monoclinic Ba2Pd3Ga2 [C2/m, #12]
functional: r²SCAN
formation enthalpy: -0.62 eV atom⁻¹

cubic Rb2NaTmCl6 [Fm-3m, #225]
functional: r2SCAN+rVV10
formation enthalpy: -2.49 eV atom⁻¹

orthorhombic Ca2YPt [Amm2, #38]
functional: r²SCAN
formation enthalpy: -0.62 eV atom⁻¹

UNb2O6 [C2/m]
functional: r2SCAN+U
formation enthalpy: -3.12 eV atom⁻¹

hexagonal Nd4FeOS6 [P6_3mc, #186]
functional: r²SCAN
formation enthalpy: -2.25 eV atom⁻¹

orthorhombic Sc2RhB6 [Pbam, #55]
functional: r²SCAN
formation enthalpy: -0.79 eV atom⁻¹

Cs2PdICl3 [Amm2]
functional: r2SCAN+rVV10
formation enthalpy: -1.55 eV atom⁻¹

NpOBr4 [I4/m]
functional: r2SCAN+rVV10
formation enthalpy: -1.53 eV atom⁻¹